DFT results

Compound	Space group	Functional	N(E) within ~0.4 eV of E_F [states/eV per atom]	Near-E_F spin polarization [%]	Maximum spin magnetic moment on a single atom [μB]
orthorhombic GaNiFeMn	No. 44	r2SCAN+rVV10	0.634	53.85	3.151